gas-phase adduct of RhCl3 with SiH3N(CH3)2 preceding ligand exchange to Rh(N(CH3)2)Cl2 and SiH3Cl, singlet by ωB97X-D3(BJ) -> additional inter-reactant Rh–Si bond distance 2.38 Å, Mayer bond order of the additional Rh–Si bond between the two reactants 0.44, additional inter-reactant Rh–H bond distance 1.75 Å, Mayer bond order of the additional Rh–H bond between the two reactants 0.34, net Hirshfeld charge on the first reactant moiety -0.44 e